First-principles data

compound; case; theory; remark; energy of the heaped or upright form less the flat-lying form [eV]
2-atom Ir nucleus on a Cu(100) substrate; before reaction with the surface; DFT (PBEsol); the same calculation in r2SCAN+rVV10 missed its lab check; 2.61
3-atom Rh cluster on TiN(111), with a full layer of O in the places of the next N, and H on one O in three; before reaction with the surface; DFT (PBEsol); "the same calculation in r2SCAN+rVV10 missed its lab check; rests on an intact structure that is metastable against reacting with the surface; its magnetic state differs between methods; an idealized termination"; -0.12
a 5-atom Au cluster on bare θ-TaN(0001), ending in Ta; unreacted with the surface; r²SCAN+rVV10; "this method missed its lab check; the program warned about an electronic state; the slab's magnetism may be an artefact"; 1.26
a 5-atom Au cluster on bare GaN(10-10); unreacted with the surface; DFT (PBEsol); "the same calculation in r2SCAN+rVV10 missed its lab check; a larger cell may hold a lower, longer shape; the flat form isn't level"; -0.49
2-atom Sb cluster supported on α-cristobalite SiO2(101) with a single-silanol density of 4.9 nm⁻²; before reaction with the surface; DFT (PBEsol); the same calculation in r2SCAN+rVV10 missed its lab check; 0.03
5-atom nickel cluster on an unsupported MoS2 monolayer with one out of 16 upper-layer S atoms missing; before reaction with the surface; DFT (PBEsol); "the same calculation in r2SCAN+rVV10 missed its lab check; rests on an intact structure that is metastable against reacting with the surface"; 0.72
a 4-atom Nb cluster on monolayer h-BN; unreacted with the surface; r²SCAN+rVV10; this method missed its lab check; 0.42
Ag cluster of 6 atoms on the hydroxylated α-Al2O3(0001) surface, with 15.3 bridging OH per nm²; before reaction with the surface; rev-vdW-DF2; "the same calculation in r2SCAN+rVV10 missed its lab check; the flat form isn't level"; 0.10
a 2-atom Sn cluster on Ru(0001), with a quarter layer of O in hcp hollows (2×2); unreacted with the surface; r²SCAN+rVV10; "this method missed its lab check; the slab's magnetism may be an artefact"; 2.50
cluster of 6 W atoms on a MoTe2 monolayer; before reaction with the surface; rev-vdW-DF2; "the same calculation in r2SCAN+rVV10 missed its lab check; rests on an intact structure that is metastable against reacting with the surface"; -2.59
cluster of 4 Rh atoms on the clean W termination of WC(0001); before reaction with the surface; DFT (PBEsol); "the same calculation in r2SCAN+rVV10 missed its lab check; a larger cell may hold a lower, longer shape"; 3.01
cluster of 5 Pt atoms on Si(111) with each top Si atom bonded to one CH3; before reaction with the surface; rev-vdW-DF2; "the same calculation in r2SCAN+rVV10 missed its lab check; a larger cell may hold a lower, longer shape; rests on an intact structure that is metastable against reacting with the surface; the flat form may be barely stable, or a saddle"; -0.69
a 6-atom Re cluster on graphene; unreacted with the surface; rev-vdW-DF2; the same calculation in r2SCAN+rVV10 missed its lab check; -3.57
a 5-atom Pt cluster on bare monoclinic HfO2(-111); unreacted with the surface; DFT (PBEsol); "the same calculation in r2SCAN+rVV10 missed its lab check; the flat form isn't level"; -0.75
a 5-atom Mo cluster on bare β-Mo2N(001); unreacted with the surface; r²SCAN+rVV10; "this method missed its lab check; the slab's magnetism may be an artefact"; 0.06
5-atom Al nucleus on a W(110) substrate; before reaction with the surface; DFT (PBEsol); the same calculation in r2SCAN+rVV10 missed its lab check; 0.96
ZnO(10-10)-supported Pt_3 (clean surface, wurtzite phase); before reaction with the surface; rev-vdW-DF2; "the same calculation in r2SCAN+rVV10 missed its lab check; rests on an intact structure that is metastable against reacting with the surface; the flat form isn't level"; 0.53
3-atom W cluster on clean beta-phase Si3N4(0001); before reaction with the surface; DFT (PBEsol); "the same calculation in r2SCAN+rVV10 missed its lab check; the surface is metastable, as it has a lower form"; 0.52
a 5-atom Ir cluster on Mo(110); unreacted with the surface; r²SCAN+rVV10; this method missed its lab check; 2.80
cluster of 2 W atoms on a WSe2 monolayer; before reaction with the surface; HSE06+D3(BJ)//r²SCAN+rVV10; "the same calculation in r2SCAN+rVV10 missed its lab check; rests on an intact structure that is metastable against reacting with the surface"; 0.08
4-atom W nucleus on a Ti(0001) substrate; before reaction with the surface; DFT (PBEsol); "the same calculation in r2SCAN+rVV10 missed its lab check; the program warned about an electronic state; the slab's magnetism may be an artefact"; 1.72
cluster of 6 Rh atoms on a WS2 monolayer; before reaction with the surface; rev-vdW-DF2; "the same calculation in r2SCAN+rVV10 missed its lab check; the program warned about an electronic state; the flat form isn't level"; -0.79
supported Ag_6 cluster on 1L HfS2 (1T polytype); before reaction with the surface; DFT (PBEsol); the same calculation in r2SCAN+rVV10 missed its lab check; -0.60